Calculations on a C atom (in C8H24N4Zr; bonded to 3 H and N; one of 8 alike) of reacted Zr(NMe2)4 (split into C6H18ClN3Zr (with Cl from the slab, with no bond to the surface) and C2H6N (on Si)) on chlorine-passivated Si(100)-2×1 surface with a single Cl on every dimer atom (coverage 0.85 per nm²) with r²SCAN ΔSCF on r²SCAN+rVV10 geometries (remark: not checked against measurements; other products may be lower) yield a C 1s BE shift relative to the average over 8 C atoms with 3 H and one N neighbor in free Zr(NMe2)4 molecules of 0.12 eV, an initial-state part of the C 1s shift (relative to C bonded to 3 H and N in gaseous Zr(NMe2)4, a mean over 8 such atoms) of 1.14 eV and a relaxation (final-state) contribution to the C 1s core-level shift relative to C bonded to 3 H and N in gaseous Zr[N(CH3)2]4, mean over 8 such atoms of -1.02 eV.
Calculations on a C atom (bonded to 3 H and Si; one of 3 alike) of intact adsorbed SiMe3F on bare (110)-oriented molybdenum surface (coverage 0.89 per nm²) with RPBE ΔSCF on r²SCAN+rVV10 geometries (remark: not checked against measurements; at best metastable, as a reacted form is lower; the hole is probably overscreened in this small cell) yield a core-level C 1s binding-energy shift (relative to C bonded to 3 H and Si in gaseous SiMe3F, after adding the adsorbate-free surface's work function) of -1.11 eV.
With PBEsol ΔSCF on r²SCAN+rVV10 geometries, we obtain for a C atom (in C4H10Ga; bonded to 2 H, C and Ga; C-C 1.53 Å, C-Ga 1.98 Å) of reacted GaEt3 (split into C4H10Ga (on O) and C2H5 (on Ga)) on beta-Ga2O3 (010) (clean surface) (coverage 0.73 per nm²) (remark: not checked against measurements; the surface is metastable, as it has a lower form; other products may be lower) a C 1s core-level shift vs. C bonded to 2 H, C and Ga in gas-phase GaEt3 of 0.64 eV.
With r²SCAN ΔSCF on r²SCAN+rVV10 geometries, we obtain for a C atom (bonded to O and Co, and to O of the surface) of intact adsorbed dicobalt hexacarbonyl tert-butylacetylene on clean (0001) face of Al2O3 in the alpha phase (coverage 0.73 per nm²) (remark: not checked against measurements; a bond of the surface opens; less sure, as electrons probably drifted into a level that the hole pulls down) a core-level C 1s binding-energy shift (relative to C bonded to O and Co in gaseous CCTBA, a mean over 6 such atoms) of 0.04 eV and a final-state (screening) part of the C 1s shift (relative to C bonded to O and Co in gaseous CCTBA, a mean over 6 such atoms) of -1.20 eV.
Calculations on a C atom (in C4CoO4; bonded to O and Co; C-O 1.14 Å, C-Co 1.79 Å; one of 2 alike) of reacted Co2(CO)8 (split into 2 × C4CoO4 (on Co and Si)) on clean CoSi2(111) with the surface stacking sequence Si/Co/Si (coverage 0.91 per nm²) with PBEsol ΔSCF on r²SCAN+rVV10 geometries (remark: not checked against measurements; other products may be lower) yield a core-level C 1s binding-energy shift (relative to C bonded to O and Co in gaseous Co2(CO)8, a mean over 6 such atoms, after adding the adsorbate-free surface's work function) of -2.38 eV.
With r²SCAN ΔSCF on HSE06 geometries, we obtain for an added C atom (bonded to 2 O at 1.34 Å and 1 Si at 1.82 Å; 1.2 Å into the amorphous SiO2 from the interface) at interstitial C (charge -1; spin moment 1 μB; 1.2 Å into the amorphous SiO2 from the interface) in a stack of SiO2 on 4H-SiC(1-100) (remark: atoms' shifts narrowly missed their lab check; one small model of the interface; the mean of any spin-split line; includes a move of the unpaired electrons, which photoemission may not show; includes this model's interface dipole) a C 1s binding energy shift with respect to the average in the interior of defect-free 4H-SiC of 2.39 eV.
With PBEsol ΔSCF on r²SCAN+rVV10 geometries, we obtain for a C atom (bonded to 3 H and C; one of 3 alike) of intact adsorbed GaEt3 on bare GaAs(110) (coverage 0.74 per nm²) (remark: not checked against measurements; at best metastable, as a reacted form is lower) a C 1s core-level shift with respect to C bound to 3 H and one C in gas-phase triethylgallium of -1.27 eV.
With r²SCAN ΔSCF on r²SCAN+rVV10 geometries, we obtain for a C atom (in C12H33HfN4; bonded to 3 H and N; C-N 1.48 Å) of reacted Hf(NEtMe)4 (turned into C12H33HfN4 (with H from the slab, on O)) on hydroxylated bixbyite In2O3(111) surface with 3.4 bridging OH groups per nm² (coverage 0.56 per nm²) (remark: not checked against measurements; other products may be lower) a C 1s core-level shift (CLS) vs. C bonded to 3 H and N in gas-phase TEMAH, averaged over 4 such atoms of -0.17 eV, an initial-state C 1s chemical shift relative to C bonded to 3 H and N in gaseous Hf(NEtMe)4, averaged over 4 such sites of 0.61 eV and a relaxation part of the C 1s core-level binding-energy shift relative to C with 3 H and N neighbors in isolated gas-phase tetrakis(ethylmethylamino)hafnium, averaged over 4 such atoms of -0.78 eV.
Calculations on a C atom (bonded to 2 F and C, and to O of the surface) of intact adsorbed hexafluorobutadiene on hydroxylated monoclinic ZrO2(-111) surface (4.5 bridging OH/nm²) (coverage 0.75 per nm²) with HSE06 ΔSCF on r²SCAN+rVV10 geometries (remark: not checked against measurements) yield a C 1s BE shift (reference: C attached to C and 2 F in C4F6 vapor) of -0.40 eV.
Calculations on Ga_Ge–C_Ge in diamond-cubic Ge in Fd-3m (at the measured lattice, charge -1, atom: C with 3 Ge at 2.07 to 2.08 Å and 1 Ga at 2.09 Å, part of the defect) with HSE06 ΔSCF on r²SCAN geometries (remark: such values missed their lab check; one k-point can split like atoms by about 0.3 eV) yield a C 1s core-level binding energy shift relative to substitutional C on the Ge site in charge state 0 of -0.58 eV.
Calculations on a C atom (in a molecule with no bond to the surface; bonded to 3 H and N; one of 4 alike) of intact adsorbed tetramethylethylenediamine on α-cristobalite SiO2 (101) with silanol number α_OH = 4.9 nm⁻² (single silanols) (coverage 0.61 per nm²) with HSE06 ΔSCF on r²SCAN+rVV10 geometries (remark: not checked against measurements) yield a core-level C 1s binding-energy shift (relative to C bonded to 3 H and N in gaseous tmeda) of 0.64 eV.
With HSE06 ΔSCF on r²SCAN+rVV10 geometries, we obtain for a C atom (bonded to 3 H and N; one of 6 alike) of adsorbed HfCp(NMe2)3 (with a ligand detached from its metal) on bare (10-10) face of AlN (coverage 0.59 per nm²) (remark: not checked against measurements; partly dissociated, with a bond stretched by over 18%; at best metastable, as a reacted form is lower) a carbon 1s binding energy relative to that of C bonded to 3 H and one N in cyclopentadienyl tris(dimethylamino)hafnium vapour of 0.03 eV.
With HSE06 ΔSCF on r²SCAN geometries, we obtain for V_C–Ga_Si in 4H-SiC (4H polytype, charge -1, on the C site with 4 Si at 1.89 Å and the Si site with 4 C at 1.89 to 1.90 Å, atom: C with 3 Si at 1.85 to 1.89 Å and 1 Ga at 2.08 Å, 2.1 Å from the defect) (remark: such values missed their lab check) a C 1s core-level shift relative to the same site in the perfect crystal of -0.66 eV and a C 1s BE shift referenced to the mean over C sites in the pristine host of -0.64 eV.
Calculations on a C atom (bonded to 3 H and Ga; C-Ga 1.99 Å) of intact adsorbed GaMe3 on non-crystalline HfO2 carrying 6.7 fluorine atoms per nm² of surface (coverage 0.84 per nm²) with r²SCAN ΔSCF on r²SCAN+rVV10 geometries (remark: not checked against measurements; one small patch, and a learned potential made the glass; the surface is metastable, as it has a lower form) yield a C 1s core-level shift (CLS) referenced to C with 3 H and one Ga as bonded neighbors in the free TMGa molecule of -0.40 eV, an initial-state part of the C 1s binding-energy shift relative to C bonded to 3 H and Ga in gas-phase GaMe3 of 0.88 eV and a C 1s core-level shift, final-state (screening) term, referenced to C bound to 3 H and Ga in gaseous Ga(CH3)3 of -1.28 eV.
Calculations on a C atom (in C3H6O; bonded to O and 2 C, and to O of the surface) of reacted acetone (turned into C3H7O2 (with OH from the slab, on Ti)) on hydroxylated anatase TiO2(001) surface (4.7 terminal OH/nm²) (coverage 0.78 per nm²) with HSE06 ΔSCF on r²SCAN+rVV10 geometries (remark: not checked against measurements; the real surface's full reconstruction is left out; other products may be lower) yield a core-level C 1s binding-energy shift (relative to C bonded to O and 2 C in gaseous acetone) of -0.23 eV.
Calculations on a C atom (bonded to H, C and S; one of 2 alike) of gaseous thiophene (isolated molecule) with all-electron r²SCAN ΔSCF on r²SCAN+rVV10 geometries yield a C 1s binding energy shift relative to C bonded to 4 H in gas-phase CH4 of -0.14 eV.
Calculations on a C atom (bonded to 3 H and N) of intact adsorbed HNEtMe on (2×2)-O_fcc/Ir(111) at θ_O = 0.25 (coverage 0.98 per nm²) with PBEsol ΔSCF on r²SCAN+rVV10 geometries (remark: not checked against measurements) yield a core-level C 1s binding-energy shift (relative to C bonded to 3 H and N in gaseous HNEtMe, after adding the adsorbate-free surface's work function) of -0.43 eV.
Calculations on a C atom (in C11H24HfN3, which has no bond to the surface; bonded to H, 2 C and Hf; one of 5 alike) of reacted HfCp(NMe2)3 (turned into C11H24HfN3 (with H from the slab, with no bond to the surface)) on fully oxygen-covered TiN(111), with the O adatoms extending the N sublattice and a third of them carrying H (coverage 0.62 per nm²) with r²SCAN ΔSCF on r²SCAN+rVV10 geometries (remark: not checked against measurements; an idealized termination; other products may be lower; the hole is probably overscreened in this small cell; a charge-transfer final state, so the main line may lie higher) yield a core-level C 1s binding-energy shift (relative to C bonded to H, 2 C and Hf in gaseous HfCp(NMe2)3, after adding the adsorbate-free surface's work function) of -0.57 eV and a final-state (screening) part of the C 1s shift (relative to C bonded to H, 2 C and Hf in gaseous HfCp(NMe2)3, after adding the adsorbate-free surface's work function) of -1.90 eV.
Calculations on a C atom (in C2H5; bonded to 3 H and C) of reacted ZnEt2 (split into C2H5Zn (on Ru) and C2H5 (on Ru)) on (0001) face of ruthenium with 25% of its hcp hollows filled by oxygen in a 2×2 superstructure (coverage 0.57 per nm²) with r²SCAN ΔSCF on r²SCAN+rVV10 geometries (remark: not checked against measurements; other products may be lower) yield a C 1s CLS (reference: C bonded to 3 H and C in gas-phase Et2Zn, work function φ of the adsorbate-free surface added) of -0.78 eV, an initial-state part of the C 1s shift (relative to C bonded to 3 H and C in gaseous ZnEt2, after adding the adsorbate-free surface's work function) of 1.90 eV and a final-state (screening) part of the C 1s shift (relative to C bonded to 3 H and C in gaseous ZnEt2, after adding the adsorbate-free surface's work function) of -2.68 eV.
Calculations on a C atom (bonded to O and 3 C; one of 4 alike) of intact adsorbed Hf(OtBu)4 on bare Cu(111) (coverage 0.67 per nm²) with PBEsol ΔSCF on r²SCAN+rVV10 geometries (remark: not checked against measurements; a charge-transfer final state, so the main line may lie higher) yield a core-level C 1s binding-energy shift (relative to C bonded to O and 3 C in gaseous Hf(OtBu)4, after adding the adsorbate-free surface's work function) of -0.21 eV.
With PBEsol ΔSCF on r²SCAN+rVV10 geometries, we obtain for a C atom (in CO; bonded to O, and to 4 W of the surface) of the adsorbed product of the step CCTBA → CO* + C11H10Co2O5* (CCTBA dissociates at its Co-C bond) on bare (110)-oriented tungsten surface (coverage 0.88 per nm²) (remark: not checked against measurements; the product may have lower forms) a core-level C 1s binding-energy shift (relative to C bonded to O and Co in gaseous CCTBA, a mean over 6 such atoms, after adding the adsorbate-free surface's work function) of -3.40 eV.
Calculations on a C atom (in a molecule with no bond to the surface; bonded to 3 H and C) of intact adsorbed EtCOOH on (0001)-oriented β-Si3N4 with surface concentrations of 6.0 × 10¹⁴ NH2/cm² and 6.0 × 10¹⁴ NH/cm² (coverage 0.67 per nm²) with r²SCAN ΔSCF on r²SCAN+rVV10 geometries (remark: not checked against measurements) yield a core-level shift of C 1s with respect to the C bonded to 3 H and C in gaseous propanoic acid of -1.72 eV, an initial-state part of the C 1s shift (relative to C bonded to 3 H and C in gaseous EtCOOH) of -0.70 eV and a final-state (screening) part of the C 1s shift (relative to C bonded to 3 H and C in gaseous EtCOOH) of -1.02 eV.
With HSE06 ΔSCF on r²SCAN+rVV10 geometries, we obtain for a C atom (bonded to 3 H and N; one of 2 alike) of intact adsorbed SiMe3(NMe2) on hydroxylated wurtzite ZnO(0001) (5.6 bridging OH/nm²) (coverage 0.92 per nm²) (remark: not checked against measurements; the slab has an unscreened polarization field; a bond of the surface opens) a C 1s core-level shift relative to C bonded to 3 H and one N in gas-phase SiMe3(NMe2) of -1.81 eV.
With HSE06 ΔSCF on r²SCAN+rVV10 geometries, we obtain for a C atom (in C6H16N2Zr; bonded to 3 H and C; one of 2 alike) of the adsorbed product of the step O-H* + O-Zr(NEtMe)3* → (O)2Zr(NEtMe)2* + HNEtMe (earlier: Zr(NEtMe)4 binds at O-H and loses NEtMe as HNEtMe) on amorphous InGaZnO4 with 6.9 OH groups/nm² (coverage 0.86 per nm²) (remark: not checked against measurements; one small patch, and a learned potential made the glass; the surface is metastable, as it has a lower form; the product may have lower forms) a shift in C 1s core-electron binding energy from that of C bonded to 3 H and C in gas-phase Zr(NEtMe)4 of -0.88 eV.